{"formula": "a-SiO2 slab with 4.1 surface OH per nm²", "case": "reaction [C2H3O2]* + Ti(NMe2)4 → NMe2* + [C2H3O2]Ti(NMe2)3 (Ti(NMe2)4 = tetrakis(dimethylamido)titanium) at a full inhibitor layer of acetic acid (bound by AcOH + OH* → C2H3O2* + H2O; 3.4 per nm²), at a gas pressure of 10 Pa, in a 1.45 nm² simulation cell", "xc": "transition-state theory on rev-vdW-DF2//r²SCAN+rVV10", "remark": "not checked against measurements; from a constrained structure, not a true saddle; one patch of a glass that a learned potential made; the slab has a lower form; with estimated vibrations", "Arrhenius parameter Ea for the rate constant from the adsorbed state at 250 °C [eV]": 0.80, "log10 of the surface reaction rate constant relative to the adsorbed state, k in s⁻¹, T = 250 °C": 0.6, "lg(k_rev/s⁻¹), T = 250 °C": 10.9, "log10 of the reactive sticking probability at 250 °C": -13.4}
{"formula": "amorphous Al2O3 with 7.2 OH per nm²", "case": "reaction O-H* + HfCl4 → O-HfCl3* + HCl at a full inhibitor layer of (dimethylamino)trimethylsilane (bound by SiMe3(NMe2) + H* → SiC3H9* + C2H7N; 2.7 per nm²), less one molecule per cell,, 1.11 nm² cell, gas at 10 Pa", "xc": "transition-state theory on r²SCAN+rVV10", "remark": "not checked against measurements; one patch of a glass that a learned potential made; the slab has a lower form; with estimated vibrations", "Arrhenius parameter Ea for the rate constant from the adsorbed state at 250 °C [eV]": 0.88, "log10 A (s⁻¹), reaction from the adsorbed state, 250 °C": 13.1, "log10 of the surface reaction rate constant relative to the adsorbed state, k in s⁻¹, T = 250 °C": 4.7, "lg(k_rev/s⁻¹), T = 250 °C": 12.0, "log10 of the reactive sticking probability at 250 °C": 0.0}
{"formula": "β-Si3N4(0001) surface terminated with 6.0 OH nm⁻² and 6.0 NH nm⁻²", "case": "reaction OH* + Hacac → acac* + H2O (Hacac = acetylacetone (enol)), at a gas pressure of 10 Pa, in a 1.50 nm² simulation cell", "xc": "transition-state theory on rev-vdW-DF2//r²SCAN+rVV10", "remark": "this method missed its lab check on sticking probabilities; the slab has a lower form", "Arrhenius parameter Ea for the rate constant from the adsorbed state at 250 °C [eV]": 2.01, "log10 of the surface reaction rate constant relative to the adsorbed state, k in s⁻¹, T = 250 °C": -7.9, "lg(k_rev/s⁻¹), T = 250 °C": -2.5, "log10 of the reactive sticking probability at 250 °C": -19.4}
{"formula": "clean (0001) surface of ruthenium", "case": "reaction [C2F3O2]* + Ru(tmm)(CO)3 → [C2F3O2]Ru(tmm)(CO)2* + CO (Ru(tmm)(CO)3 = tricarbonyl(trimethylenemethane)ruthenium) at a full inhibitor layer of CF3COOH (bound by CF3COOH → C2O2F3* + ½ H2; 6.3 per nm²), at a gas pressure of 10 Pa, in a 1.57 nm² simulation cell", "xc": "transition-state theory on rev-vdW-DF2//r²SCAN+rVV10", "remark": "not checked against measurements; a higher saddle may lie on the way; a spectator ligand has slipped on or left its metal; with estimated vibrations", "Arrhenius parameter Ea for the rate constant from the adsorbed state at 250 °C [eV]": 3.23, "log10 of the surface reaction rate constant relative to the adsorbed state, k in s⁻¹, T = 250 °C": -18.6, "lg(k_rev/s⁻¹), T = 250 °C": 7.1, "log10 of the reactive sticking probability at 250 °C": -34.7}
{"formula": "clean (110) surface of tungsten", "case": "reaction Hf(MeCp)2Me(OMe) → C14H19HfO* + H* (by C-H scission; Hf(MeCp)2Me(OMe) = methoxo(methyl)bis(methylcyclopentadienyl)hafnium) at a full inhibitor layer of butanethiol (bound by BuSH → C4H9* + S* + ½ H2; 2.7 per nm²), at a gas pressure of 10 Pa, in a 1.48 nm² simulation cell", "xc": "transition-state theory on r²SCAN+rVV10", "remark": "not checked against measurements; with estimated vibrations", "Arrhenius parameter Ea for the rate constant from the adsorbed state at 250 °C [eV]": 1.16, "log10 A (s⁻¹), reaction from the adsorbed state, 250 °C": 10.7, "log10 of the surface reaction rate constant relative to the adsorbed state, k in s⁻¹, T = 250 °C": -0.5, "lg(k_rev/s⁻¹), T = 250 °C": 4.8, "log10 of the reactive sticking probability at 250 °C": -11.5}